transition-state theory on HSE06-D3(BJ)//r2SCAN+rVV10 gives the ligand transfer F* + SiCl2(CH3)2 → Cl* + SiFCl(CH3)2, which hands Cl to a top Hf atom (originally bonded to 6 F) on amorphous-state HfF$_{4}$ (1.39 nm² surface cell) (remark: r2SCAN+rVV10 missed its lab check on barriers; one site of one small amorphous model) a base-10 logarithm of the forward rate per unoccupied site in s⁻¹, from the gas at 1 Torr, 150 °C of 0.3, a base-10 logarithm of the forward rate per unoccupied site in s⁻¹, from the gas at 1 Torr, 250 °C of 0.2, a base-10 logarithm of the forward rate per unoccupied site in s⁻¹, from the gas at 1 Torr, 350 °C of 0.2, a log10 of the first-order rate constant in s⁻¹ for reaction of the adsorbed reactant at 150 °C of 4.2, a log10 of the first-order rate constant in s⁻¹ for reaction of the adsorbed reactant at 250 °C of 5.8 and a log10 of the first-order rate constant in s⁻¹ for reaction of the adsorbed reactant at 350 °C of 6.8.
RPBE//r2SCAN+rVV10 gives the reaction Zn* + 2 F* + SiH4(g) → Zn vacancy + ZnHF(g) + SiH3F(g) at a top Zn atom (originally bonded to 5 F) on ZnF$_{2}$(110) facet (1.65 nm² surface cell) (remark: r2SCAN+rVV10 missed its lab check on which materials etch) an overall reaction energy, normalized per atom removed of 1.03 eV.